We ran r2SCAN + spin-orbit coupling on C15H12S4 (space group No. 18) and found that its spin splitting of the valence band is 0.00 meV and its spin splitting ΔCB is 0.00 meV. When CsTlSeO3 (space group No. 164) is calculated with r2SCAN + spin-orbit coupling, the spin splitting of the valence band is 0.00 meV, the valence-band spin-splitting constant is 0.00 eV Å, the spin splitting ΔCB is 0.00 meV and the CB spin-splitting coefficient α is 0.00 eV Å.